DFT results

trigonal Ni₂As₂O₇ (P3̄) by r2SCAN+rVV10 => magnetic moment 0.00 μB per atom
Li2H3IO6 (P21/m) by HSE => calculated least direct gap 4.62 eV